* HfTi2GeO8 [#25]: SOGGA11-X calculated max. energy gap near EF 5.734 eV, calculated energy of the lowest unoccupied state relative to the highest occupied state 5.734 eV
* Ba2CuTeO6 [#139], neutral interstitial H, 30-atom cell: HISS total spin magnetic moment of the cell 2 Bohr magnetons, max. atomic spin moment ms 0.638 Bohr magnetons
* RhSn4 [#68], (110) slab, 8.3 Å film: DFT (PBEsol) E_vac − EF 4.31 eV
* WPt2Ni2 [#12]: DFT (PBEsol) density of states N(E) averaged over approximately EF ± 0.2 eV 0.775 states/eV per atom
* SrRuIrGa2 [I-4m2], (100) surface, 12.7 Å film: HSE03 E_vac − EF 3.96 eV
* Ge2ZrF8 [C2/m]: DFT-LDA calculated minimum direct energy gap 4.350 eV
* Mg4SeTe3 [#38]: r2SCAN meta-GGA K0 40 GPa
* CoNi2, (0001)-oriented film, about 12 Å thick ({111} on the underlying cubic axes): PBEsol+SOC density of states N(E) averaged over approximately EF ± 0.2 eV 1.299 states/eV per atom, max. atomic spin moment ms 1.704 Bohr magnetons, largest magnitude of the atomic orbital moment μL 0.074 Bohr magnetons